Sc2Ir4SnGe (space group P4/mmm), 1 + 1 superlattice
functional: WC
density of states within about 0.4 eV of the Fermi level: 0.258 states/eV per atom

CrFeSiGe (space group P4/mmm), 2 + 2 superlattice
functional: PBEsol
volume: 11.7 Å³ per atom

trigonal InAl2NP2 (space group #156)
functional: EV93
hole mass (harmonic mean over directions): 0.340 m_e
median energy of the optical transitions: 5.092 eV

monoclinic ZnCdSb2P2 (space group #6), periodic 2/2 multilayer
functional: LDA
energy of formation: 0.22 eV per atom

MnCu4ZnGa2 (space group P4/mmm)
functional: r²SCAN
density of states within about 0.4 eV of the Fermi level: 0.304 states/eV per atom
spin polarisation near the Fermi level: -14.14 %
largest spin moment on one atom: 3.691 μB

orthorhombic Hf2CdC (space group #63)
functional: r²SCAN
density of states within about 0.4 eV of the Fermi level: 0.347 states/eV per atom

rhombohedral Nb4C3 (space group #166)
functional: PET-OMAD-S (machine-learned potential)
energy of formation: -0.62 eV per atom

monoclinic HfZrTi2Te8 (space group #10), periodic 2/2 multilayer
functional: rev-vdW-DF2
energy of formation: -0.78 eV per atom

Ni4CuAgPb2 (space group Pmm2), 1 + 1 superlattice
functional: LDA
density of states within about 0.4 eV of the Fermi level: 0.657 states/eV per atom

monoclinic Nb2IrPtSi2 (space group #14), periodic 2/2 multilayer
functional: PBEsol
elastic Debye temperature: 429.0 K

monoclinic Na2RhSbSe4 (space group #11), periodic 2/2 multilayer
functional: r²SCAN
hole mass (harmonic mean over directions): 0.827 m_e

Ti6InSn (space group Pmm2), 1 + 1 superlattice
functional: PBEsol
density of states within about 0.4 eV of the Fermi level: 1.110 states/eV per atom

cubic Zn2C (space group #225)
functional: HSE06
theoretical band gap: 0.74 eV

monoclinic Ba2ZnHgO4 (space group #11), periodic 2/2 multilayer
functional: PBEsol
energy of formation: -1.84 eV per atom

ZrTiNb4Cd2 (space group P-4m2), 1 + 1 superlattice
functional: r²SCAN
volume: 18.8 Å³ per atom

orthorhombic AgCu (space group #65)
functional: PBEsol
volume: 14.1 Å³ per atom

MnCoFe2Al8 (space group P4/mmm), 2 + 2 superlattice
functional: PBEsol
density of states within about 0.4 eV of the Fermi level: 0.448 states/eV per atom
spin polarisation near the Fermi level: -34.14 %
largest spin moment on one atom: 1.017 μB

tetragonal Ga2SnBi2 (space group #139)
functional: LDA
density of states within about 0.4 eV of the Fermi level: 0.481 states/eV per atom

rhombohedral TaSeS (space group #160), periodic 2/2 multilayer
functional: LDA
density of states within about 0.4 eV of the Fermi level: 0.655 states/eV per atom

HfTiRhAu3 (space group P4mm), 1 + 1 superlattice
functional: r²SCAN
volume: 17.0 Å³ per atom

ZrSiO4 (space group I41/amd)
functional: PBEsol
hole mass (harmonic mean over directions): 2.369 m_e

tetragonal CaCdSi2O6 (space group #123), periodic 2/2 multilayer
functional: r²SCAN
energy of formation: -2.56 eV per atom

Ru4SiGe (space group Pmc21), 1 + 1 superlattice
functional: r²SCAN
energy of formation: -0.24 eV per atom

Pb3SnSe2Te2 (space group Cm)
functional: r²SCAN
volume: 31.7 Å³ per atom